First-principles data

zinc-blende CdS (F-43m) by PBE+D4 → compression modulus 58 GPa [experiment: CdS (P63mc): bulk modulus 62 GPa]